{"formula": "non-crystalline In–Ga–Zn oxide with [In]:[Ga]:[Zn] = 2:1:3", "case": "Zn atom (neighbours O at 1.98, 2.00, 2.08 and 2.14 Å; H at 1.87 Å; nearest metal In at 2.92 Å; 1.86 Å from the defect) at interstitial H (charge -1; as H on metal; nearest metals Zn at 1.9 Å, In at 1.9 Å, Zn at 2.1 Å, Zn at 2.2 Å and In at 3.4 Å)", "xc": "r2SCAN", "remark": "not checked against measurements; a learned potential made the glass; usually not the lowest form at this charge; includes a lasting rearrangement of the glass; without the cell's charged background, about 0.2 eV higher per unit of positive charge; with the core hole its sign may differ", "initial-state contribution to the Zn 1s binding energy shift from the average over Zn atoms in the defect-free film [eV]": 0.20, "initial-state ΔBE(Zn 1s) vs. the same atom without the defect [eV]": -0.06}
{"formula": "non-crystalline In–Ga–Zn oxide with [In]:[Ga]:[Zn] = 1:3:2", "case": "Zn atom (bonded to 4 O; 3.98 Å from the defect) at an O vacancy holding one H (charge -1; as H on metal; the missing O was bonded to 2 Ga and 2 Zn; nearest metals Ga at 1.8 Å, Zn at 2.2 Å, Ga at 2.4 Å, Zn at 3.3 Å and Ga at 3.6 Å)", "xc": "r2SCAN", "remark": "not checked against measurements; a learned potential made the glass; metals trap two of the electrons, and in HSE06 such forms are almost never as stable as charge +1; without the cell's charged background, about 0.2 eV higher per unit of positive charge; with the core hole its sign may differ", "initial-state contribution to the Zn 1s binding energy shift from the average over Zn atoms in the defect-free film [eV]": 0.27, "initial-state ΔBE(Zn 1s) vs. the same atom without the defect [eV]": 0.02}
{"formula": "amorphous In-Zn mixed oxide with a molar In-to-Zn ratio of 1:2", "case": "Zn atom (bonded to 4 O; 3.58 Å from the defect) at an O vacancy holding two H (charge +2; as one H on metal and a hydroxyl; the missing O was bonded to 2 In and 2 Zn; nearest metals Zn at 1.9 Å, In at 2.4 Å, Zn at 2.7 Å, In at 2.7 Å and Zn at 3.1 Å)", "xc": "r2SCAN", "remark": "not checked against measurements; a learned potential made the glass; without the cell's charged background, about 0.2 eV higher per unit of positive charge; with the core hole its sign may differ", "initial-state contribution to the Zn 1s binding energy shift from the average over Zn atoms in the defect-free film [eV]": 0.10, "initial-state ΔBE(Zn 1s) vs. the same atom without the defect [eV]": 0.11}
{"formula": "non-crystalline In–Ga–Zn oxide with [In]:[Ga]:[Zn] = 2:1:2", "case": "Zn atom (bonded to 4 O; 2.49 Å from the defect) at interstitial H (charge +1; as a hydroxyl; nearest metals Zn at 2.4 Å, Zn at 2.5 Å, Zn at 2.5 Å, In at 2.6 Å and In at 3.0 Å)", "xc": "r2SCAN", "remark": "not checked against measurements; a learned potential made the glass; includes a lasting rearrangement of the glass; without the cell's charged background, about 0.2 eV higher per unit of positive charge; with the core hole its sign may differ", "initial-state contribution to the Zn 1s binding energy shift from the average over Zn atoms in the defect-free film [eV]": -0.33, "initial-state ΔBE(Zn 1s) vs. the same atom without the defect [eV]": -0.26}
{"formula": "amorphous Ga-Zn mixed oxide with a molar Ga-to-Zn ratio of 5:1", "case": "Zn atom (bonded to 4 O and 1 H; to 4 O without the defect; 2.15 Å from the defect) at an O vacancy with one H 3.9 Å away (charge -1; as H on metal; the missing O was bonded to 2 Ga and 2 Zn; the metals nearest to the vacant site are Ga at 1.4 Å, Ga at 1.7 Å, Ga at 2.1 Å, Ga at 3.0 Å and Ga at 3.6 Å)", "xc": "r2SCAN", "remark": "not checked against measurements; a learned potential made the glass; metals trap two of the electrons; without the cell's charged background, about 0.2 eV higher per unit of positive charge; with the core hole its sign may differ", "initial-state contribution to the Zn 1s binding energy shift from the average over Zn atoms in the defect-free film [eV]": -0.61, "initial-state ΔBE(Zn 1s) vs. the same atom without the defect [eV]": -0.31}
{"formula": "non-crystalline In–Ga–Zn oxide with [In]:[Ga]:[Zn] = 1:4:1", "case": "Zn atom (bonded to 4 O; 3.25 Å from the defect) at interstitial H (charge +1; as a hydroxyl; nearest metals Ga at 2.4 Å, Ga at 2.4 Å, Ga at 2.7 Å, In at 3.1 Å and Ga at 3.1 Å)", "xc": "r2SCAN", "remark": "not checked against measurements; a learned potential made the glass; without the cell's charged background, about 0.2 eV higher per unit of positive charge; with the core hole its sign may differ", "initial-state contribution to the Zn 1s binding energy shift from the average over Zn atoms in the defect-free film [eV]": 0.14, "initial-state ΔBE(Zn 1s) vs. the same atom without the defect [eV]": 0.09}
{"formula": "non-crystalline In–Ga–Zn oxide with [In]:[Ga]:[Zn] = 1:3:6", "case": "Zn atom (bonded to 4 O; to 5 O without the defect; 3.08 Å from the defect) at an O vacancy holding one H (charge -1; as H on metal; the missing O was bonded to 1 Ga and 3 Zn; nearest metals Zn at 1.7 Å, Ga at 1.8 Å, Zn at 2.1 Å, Zn at 2.1 Å and Ga at 3.4 Å)", "xc": "r2SCAN", "remark": "not checked against measurements; a learned potential made the glass; it may ionize in a larger cell; metals trap two of the electrons, and in HSE06 such forms are almost never as stable as charge +1; without the cell's charged background, about 0.2 eV higher per unit of positive charge; with the core hole its sign may differ", "initial-state contribution to the Zn 1s binding energy shift from the average over Zn atoms in the defect-free film [eV]": -0.18, "initial-state ΔBE(Zn 1s) vs. the same atom without the defect [eV]": -0.03}
{"formula": "amorphous Ga-Zn mixed oxide with a molar Ga-to-Zn ratio of 1:2", "case": "Zn atom (bonded to 4 O; 3.13 Å from the defect) at an O vacancy holding two H (charge +2; as one H on metal and a hydroxyl; the missing O was bonded to 1 Ga and 3 Zn; nearest metals Zn at 1.7 Å, Zn at 2.0 Å, Zn at 2.9 Å, Ga at 3.0 Å and Zn at 3.1 Å)", "xc": "r2SCAN", "remark": "not checked against measurements; a learned potential made the glass; includes a lasting rearrangement of the glass; without the cell's charged background, about 0.2 eV higher per unit of positive charge; with the core hole its sign may differ", "initial-state contribution to the Zn 1s binding energy shift from the average over Zn atoms in the defect-free film [eV]": 0.49, "initial-state ΔBE(Zn 1s) vs. the same atom without the defect [eV]": 0.15}